First-principles data

1. a-SiO2 (4.1 F/nm²), etch step (*O)SiF3 + H(g) → *OH + SiF3(g) (H• breaking the last Si-O back bond, from the O side; once the site has reacted with 1 HF), site Si initially bonded to F (1.56 Å), F (1.57 Å), F (1.57 Å) and O (1.61 Å), breaking the 1.61 Å bond, 1.45 nm² cell: RPBE//r2SCAN+rVV10 (remark: not checked against measurements; one patch of a glass that a learned potential made; one site of one small amorphous model; the surface is metastable, as it has a lower form) ΔE_ads prior to reaction (< 0 when bound) 0.05 eV, reaction energy from separated reactants to separated products 0.02 eV